Relaxed structures from a DFT study of Ir on Ge's site in GeO2 (P42/mnm)

They can include metastable forms and reference structures, such as a clean host or a free molecule. Learned potentials proposed many of the starting structures, and made any amorphous part.

A periodic cell (Ge47IrO96, charge +1, net moment 2 μB), relaxed in r2SCAN:
144
Lattice="0 8.8232 8.6103 8.8232 0 -8.6103 0 8.8232 -8.6103" pbc="T T T"
O 7.47 7.47 -14.341
O 7.968 5.269 -12.913
Ge 6.618 6.619 -12.901
O 5.269 7.968 -12.913
O 7.964 9.682 -12.881
O 7.471 7.472 -11.468
Ge 4.41 8.824 -11.482
O 5.756 10.178 -11.475
O 7.468 11.891 -11.475
O 7.967 5.257 -10.043
Ge 6.615 6.616 -10.041
O 5.257 7.967 -10.043
O 3.543 9.68 -10.045
O 7.965 9.681 -10.035
Ge 6.614 11.032 -10.042
O 5.264 12.382 -10.043
O 7.966 14.103 -10.045
O 7.485 3.039 -8.61
Ge 4.411 4.412 -8.61
O 5.758 5.758 -8.61
O 3.038 7.486 -8.61
O 7.469 7.47 -8.61
Ge 4.411 8.827 -8.61
O 5.755 10.179 -8.61
O 7.468 11.891 -8.61
Ge 8.819 13.235 -8.61
Ge 6.592 2.231 -7.168
O 5.263 3.56 -7.176
O 3.559 5.264 -7.176
O 7.967 5.257 -7.177
Ge 2.23 6.593 -7.168
Ge 6.615 6.616 -7.179
O 5.257 7.967 -7.177
O 3.543 9.68 -7.175
O 7.965 9.681 -7.186
Ge 6.614 11.032 -7.178
O 5.264 12.382 -7.177
O 7.966 14.103 -7.175
O 7.961 0.862 -7.101
O 0.861 7.962 -7.101
Ge 2.23 11.054 -7.148
Ge 6.593 15.416 -7.148
O 7.471 7.472 -5.752
O 5.762 1.352 -5.735
O 3.063 3.064 -5.745
O 7.471 3.061 -5.735
Ge 4.411 4.412 -5.733
O 1.352 5.763 -5.735
O 5.759 5.76 -5.745
O 3.06 7.471 -5.735
Ge 0 8.823 -5.663
Ge 4.41 8.824 -5.739
O 1.353 10.177 -5.731
O 5.756 10.178 -5.745
O 3.067 11.89 -5.725
O 7.468 11.891 -5.745
Ge 4.411 13.235 -5.739
O 5.756 14.58 -5.725
Ge 6.612 2.211 -4.297
O 5.266 3.557 -4.305
O 3.556 5.267 -4.305
O 7.968 5.269 -4.307
Ge 2.211 6.612 -4.297
Ge 6.618 6.619 -4.319
O 0.858 7.965 -4.27
O 5.269 7.968 -4.307
O 3.554 9.678 -4.303
O 7.964 9.682 -4.339
Ge 2.204 11.028 -4.291
Ge 6.612 11.035 -4.313
O 0.855 12.378 -4.303
O 5.266 12.38 -4.305
O 3.556 14.09 -4.305
Ge 2.211 15.435 -4.313
O 3.067 3.067 -2.884
Ge 0 4.411 -2.871
Ge 4.411 4.412 -2.871
O 1.354 5.756 -2.864
O 5.756 5.756 -2.884
O 3.067 7.469 -2.864
O 7.47 7.47 -2.879
Ge 4.412 8.823 -2.871
O 1.351 10.175 -2.858
O 5.762 10.176 -2.875
O 3.063 11.887 -2.864
O 7.471 11.884 -2.875
Ge 0 13.236 -2.871
Ge 4.411 13.235 -2.877
O 1.352 14.586 -2.875
O 5.759 14.583 -2.864
O 3.061 16.294 -2.875
Ge 0 8.823 -2.84
Ge 2.23 2.23 -1.462
Ge 6.593 6.593 -1.462
O 7.961 9.685 -1.509
O 0.861 16.785 -1.509
O 0.857 3.543 -1.435
O 3.559 5.264 -1.433
Ge 2.208 6.615 -1.432
O 0.858 7.965 -1.424
O 5.28 7.966 -1.435
O 3.566 9.68 -1.432
Ge 2.207 11.031 -1.43
Ge 6.592 11.054 -1.442
O 0.856 12.389 -1.432
O 5.263 12.383 -1.434
O 3.559 14.087 -1.434
Ge 2.23 15.416 -1.442
Ir 0 0 0
O 1.361 1.362 0
O 3.057 3.057 0
Ge 0.003 4.412 0
Ge 4.411 4.412 0
O 1.355 5.755 0
O 5.766 5.766 0
O 3.068 7.468 0
O 7.461 7.462 0
Ge 0 8.823 0
Ge 4.411 8.82 0
O 1.353 10.177 0
O 5.784 10.161 0
O 3.065 11.888 0
O 1.338 14.608 0
O 0.857 3.543 1.435
O 3.559 5.264 1.433
Ge 2.208 6.615 1.433
O 0.858 7.965 1.425
O 5.28 7.966 1.435
O 3.566 9.68 1.433
Ge 2.207 11.031 1.431
O 0.856 12.389 1.433
Ge 0 8.823 2.841
Ge 0 4.411 2.872
O 1.354 5.756 2.865
O 3.067 7.469 2.865
Ge 4.412 8.823 2.872
O 1.351 10.175 2.858
Ge -0.001 13.236 2.872
O 0.858 7.965 4.271
O 3.554 9.678 4.303
Ge 2.204 11.028 4.291
O 0.855 12.378 4.303
Ge 0 8.823 5.664
O 1.353 10.177 5.731

A periodic cell (Ge47IrO96, net moment 1 μB), relaxed in r2SCAN:
144
Lattice="0 8.8232 8.6103 8.8232 0 -8.6103 0 8.8232 -8.6103" pbc="T T T"
Ge 8.818 8.819 -14.36
O 7.472 7.472 -14.349
O 7.965 5.269 -12.915
Ge 6.617 6.617 -12.915
O 5.269 7.966 -12.915
O 7.983 9.688 -12.915
Ge 6.621 11.029 -12.915
Ge 8.821 4.413 -11.483
O 7.472 7.472 -11.481
Ge 4.412 8.822 -11.483
Ge 8.818 8.819 -11.47
O 5.766 10.172 -11.482
O 7.475 11.885 -11.478
Ge 8.808 13.25 -11.462
O 3.557 9.677 -10.055
O 5.271 12.381 -10.05
O 7.966 5.269 -10.048
Ge 6.617 6.617 -10.043
O 5.268 7.966 -10.048
O 7.953 9.668 -10.033
Ge 6.618 11.026 -10.043
O 7.961 14.097 -10.037
O 7.475 3.06 -8.611
Ge 4.415 4.416 -8.602
O 5.763 5.764 -8.608
O 3.059 7.475 -8.611
O 7.471 7.471 -8.608
Ge 4.411 8.823 -8.617
Ge 8.819 8.819 -8.602
O 5.759 10.175 -8.611
O 7.475 11.883 -8.609
O 7.953 0.845 -7.187
Ge 6.618 2.203 -7.176
O 5.271 3.558 -7.169
O 3.558 5.271 -7.169
O 7.961 5.274 -7.183
Ge 2.203 6.619 -7.176
Ge 6.617 6.617 -7.176
O 0.844 7.953 -7.187
O 5.273 7.961 -7.183
O 3.564 9.671 -7.188
O 7.963 9.677 -7.169
Ge 2.205 11.029 -7.226
Ge 6.616 11.032 -7.176
O 5.281 12.39 -7.187
O 7.966 14.092 -7.172
Ge 6.617 15.441 -7.177
Ge 8.808 4.427 -5.757
Ge 4.426 8.808 -5.757
O 1.328 10.152 -5.842
O 3.082 11.906 -5.842
O 5.766 1.349 -5.737
O 3.062 3.063 -5.731
O 7.475 3.062 -5.742
Ge 4.414 4.415 -5.737
O 1.348 5.767 -5.737
O 5.762 5.763 -5.74
O 3.061 7.476 -5.742
O 7.472 7.472 -5.74
Ge 8.82 8.82 -5.737
O 5.759 10.173 -5.742
O 7.468 11.886 -5.737
Ge 4.416 13.24 -5.75
Ge 8.821 13.236 -5.737
O 5.762 14.586 -5.738
O 3.557 0.854 -4.305
Ge 2.205 2.206 -4.305
O 0.853 3.558 -4.305
O 5.271 3.558 -4.305
O 3.557 5.271 -4.305
O 7.962 5.272 -4.305
Ge 2.205 6.621 -4.305
Ge 6.617 6.617 -4.305
O 0.864 7.984 -4.305
O 5.272 7.963 -4.305
O 3.582 9.653 -4.305
O 7.963 9.677 -4.305
Ir 2.205 11.029 -4.305
Ge 6.613 11.03 -4.305
O 0.829 12.406 -4.305
O 5.251 12.37 -4.305
O 3.546 14.075 -4.305
Ge 2.206 15.437 -4.305
O 3.062 3.063 -2.878
Ge 4.414 4.415 -2.872
O 1.348 5.767 -2.872
O 5.762 5.763 -2.869
O 3.061 7.476 -2.867
O 7.472 7.472 -2.869
Ge 4.426 8.808 -2.852
Ge 8.82 8.82 -2.872
O 5.759 10.173 -2.867
O 7.468 11.886 -2.872
Ge 4.416 13.24 -2.86
O 1.35 14.582 -2.867
O 5.762 14.586 -2.871
O 3.062 16.291 -2.872
O 1.328 10.152 -2.767
O 3.082 11.906 -2.767
Ge 2.205 2.206 -1.455
O 0.853 3.558 -1.444
O 3.558 5.271 -1.44
Ge 2.203 6.619 -1.433
Ge 6.617 6.617 -1.434
O 0.844 7.953 -1.422
O 5.273 7.961 -1.426
O 3.564 9.671 -1.421
O 7.963 9.677 -1.44
Ge 2.205 11.029 -1.383
Ge 6.616 11.032 -1.433
O 0.847 12.388 -1.421
O 5.281 12.39 -1.422
O 3.567 14.105 -1.422
Ge 2.208 15.44 -1.433
O 0.853 16.787 -1.44
O 1.348 1.348 -0.031
O 3.063 3.063 -0.031
Ge 0 4.412 -0.007
Ge 4.415 4.416 -0.007
O 1.352 5.76 -0.001
O 5.763 5.764 -0.001
O 3.059 7.475 0.002
O 7.471 7.471 -0.001
Ge 4.411 8.823 0.008
Ge 8.819 8.819 -0.007
O 1.348 10.172 0.032
O 5.759 10.175 0.002
O 3.063 11.887 0.032
Ge 0 13.235 0.008
O 1.352 14.583 0.002
O 0.847 3.564 1.422
O 3.567 5.281 1.423
Ge 2.208 6.616 1.434
O 0.853 7.964 1.441
O 5.268 7.966 1.438
O 3.557 9.677 1.446
O 0.853 12.381 1.446
Ge 2.205 11.029 1.456
O 1.35 5.759 2.868
O 3.062 7.468 2.873
Ge 4.412 8.822 2.873
O 1.348 10.172 2.879
O 0.853 7.964 4.306
O 1.348 10.172 5.732

A periodic cell (Ge47IrO96, charge -1), relaxed in r2SCAN:
144
Lattice="0 8.8232 8.6103 8.8232 0 -8.6103 0 8.8232 -8.6103" pbc="T T T"
O 7.474 7.474 -14.348
O 7.967 5.268 -12.915
Ge 6.617 6.618 -12.915
O 5.267 7.967 -12.915
O 7.978 9.685 -12.915
Ge 6.627 11.026 -12.915
Ge 8.821 4.413 -11.481
O 7.474 7.474 -11.481
Ge 4.413 8.822 -11.481
O 5.761 10.17 -11.483
O 7.461 11.885 -11.473
Ge 8.812 13.246 -11.477
O 3.558 9.677 -10.052
O 7.967 5.268 -10.044
Ge 6.617 6.618 -10.047
O 5.267 7.967 -10.044
O 7.94 9.66 -10.026
Ge 6.617 11.024 -10.043
O 5.267 12.379 -10.049
O 7.96 14.097 -10.042
O 7.476 3.059 -8.609
Ge 4.414 4.414 -8.603
O 5.764 5.765 -8.606
O 3.058 7.476 -8.609
O 7.47 7.471 -8.606
Ge 4.411 8.823 -8.61
Ge 8.82 8.821 -8.603
O 5.758 10.176 -8.609
O 7.476 11.882 -8.61
O 7.94 0.837 -7.193
Ge 6.617 2.2 -7.176
O 5.267 3.555 -7.171
O 3.555 5.268 -7.171
O 7.96 5.274 -7.177
Ge 2.2 6.617 -7.176
Ge 6.617 6.618 -7.175
O 0.836 7.941 -7.193
O 5.274 7.961 -7.177
O 3.569 9.666 -7.187
O 7.967 9.68 -7.171
Ge 2.205 11.029 -7.207
Ge 6.617 11.035 -7.176
O 5.294 12.398 -7.193
O 7.967 14.091 -7.175
Ge 6.617 15.441 -7.173
O 1.318 10.142 -5.867
O 3.093 11.916 -5.867
Ge 0.012 8.836 -5.752
Ge 4.398 13.222 -5.752
O 5.761 1.347 -5.737
O 3.062 3.062 -5.732
O 7.461 3.062 -5.747
Ge 4.415 4.416 -5.738
Ge 8.812 4.423 -5.742
O 1.346 5.762 -5.737
O 5.759 5.76 -5.745
O 3.061 7.462 -5.747
O 7.475 7.475 -5.745
Ge 4.422 8.812 -5.742
Ge 8.819 8.82 -5.738
O 5.773 10.173 -5.747
O 7.473 11.889 -5.737
Ge 8.821 13.236 -5.738
O 5.76 14.584 -5.738
O 3.556 0.855 -4.305
Ge 2.205 2.206 -4.305
O 0.855 3.556 -4.305
O 5.268 3.555 -4.305
O 3.555 5.268 -4.305
O 7.942 5.292 -4.305
Ge 2.202 6.627 -4.305
Ge 6.617 6.618 -4.305
O 5.292 7.943 -4.305
O 0.861 7.979 -4.305
O 3.619 9.616 -4.305
O 7.966 9.68 -4.305
Ir 2.205 11.029 -4.305
Ge 6.607 11.032 -4.305
O 0.792 12.443 -4.304
O 5.256 12.373 -4.305
O 3.549 14.08 -4.305
Ge 2.208 15.431 -4.305
O 3.062 3.062 -2.877
Ge 4.415 4.416 -2.871
O 1.346 5.762 -2.872
O 5.759 5.76 -2.864
O 3.061 7.462 -2.862
O 7.475 7.475 -2.864
Ge 0.012 8.836 -2.857
Ge 4.422 8.812 -2.867
Ge 8.819 8.82 -2.871
O 5.773 10.173 -2.862
O 7.473 11.889 -2.872
Ge 4.398 13.222 -2.857
O 1.349 14.597 -2.862
O 5.76 14.584 -2.871
O 3.065 16.297 -2.872
O 1.318 10.142 -2.742
O 3.093 11.916 -2.742
Ge 2.205 2.206 -1.448
O 0.853 3.558 -1.442
O 3.555 5.268 -1.438
Ge 2.2 6.617 -1.433
Ge 6.617 6.618 -1.434
O 0.836 7.941 -1.416
O 5.274 7.961 -1.432
O 3.569 9.666 -1.422
O 7.967 9.68 -1.438
Ge 2.205 11.029 -1.402
Ge 6.617 11.035 -1.433
O 0.842 12.392 -1.422
O 5.294 12.398 -1.416
O 3.574 14.117 -1.416
Ge 2.211 15.441 -1.433
O 0.856 16.79 -1.438
O 1.348 1.349 -0.03
O 3.062 3.063 -0.03
Ge 0 4.412 0.001
Ge 4.414 4.414 -0.006
O 1.353 5.759 0.001
O 5.764 5.765 -0.003
O 3.058 7.476 0
O 7.47 7.471 -0.003
Ge 4.411 8.823 0.001
Ge 8.82 8.821 -0.006
O 1.348 10.172 0.031
O 5.758 10.176 0
O 3.062 11.886 0.031
Ge 0 13.235 0.001
O 1.353 14.582 0
O 0.842 3.569 1.423
O 3.574 5.294 1.417
Ge 2.211 6.618 1.434
O 0.856 7.967 1.44
O 5.267 7.967 1.435
O 3.558 9.677 1.443
Ge 2.205 11.029 1.45
O 0.853 12.382 1.443
O 1.349 5.773 2.864
O 3.065 7.473 2.874
Ge 4.413 8.822 2.872
O 1.349 10.173 2.878
O 0.856 7.967 4.306
O 1.349 10.173 5.734
